| Crystal | System | Theory | Remark | Result |
|---|---|---|---|---|
| amorphous In-Ga-O with In:Ga = 1:1 | O atom (bonded to 2 In and 1 Ga; 3.41 Å from the defect) at an O vacancy (charge +2; the missing O was bonded to 1 In and 2 Ga; nearest metals Ga at 2.3 Å, Ga at 2.3 Å, Ga at 2.6 Å, Ga at 2.8 Å and In at 3.1 Å) | LAK on r2SCAN geometries | such values missed their lab check; a learned potential made the glass | ¹⁷O QCC (C_Q) 5.52 MHz |
| Σ17(530)[001] STGB in fcc Ir | - | LAK + Landauer transport | the same calculation in r2SCAN missed its lab check | specific resistance (resistance × area) 0.546 fΩ m²; mean electron reflection probability 52.4 %; conductance per area from the Landauer formula 0.9595 ×10¹⁵ S/m² |